(112̄0) rhombohedral KPtF₆ surface (#148), 7.4 Å slab / r²SCAN / electronic density of states near the Fermi level (within about 0.2 eV): 1.502 states/eV per atom